DFT results

formula; system; method; effective coordination number of lanthanum; mean bond length around La [Å]; effective coordination number of zirconium; mean bond length around Zr [Å]; effective coordination number of oxygen; mean bond length around O [Å]
antipolar orthorhombic (Pbca) ZrO2 with La on 12.5% of the cation sites and compensating vacancies on 3.12% of the O sites; clamped to the polar phase's (001) plane at +2% biaxial strain, in its own lowest orientation, one quasi-random Zr28La4O62 cell; r2SCAN+rVV10; 7.1; 2.440; 6.4; 2.147; 3.2; 2.159